When a (21-34) slab of Sn2AsTe [R-3m, rhombohedral] is calculated with r2SCAN+rVV10, the work function Φ is 4.53 eV.

We ran r²SCAN on a (20-25) slab of VB3 [R-3m, rhombohedral] and found that its work function Φ is 4.84 eV.

When a (130) slab of CaTi2O4 [Cmcm, orthorhombic] is calculated with r²SCAN, the work function Φ is 1.61 eV.

When the (211) surface of VW [Pm-3m] is calculated with r²SCAN, the work function Φ is 4.12 eV.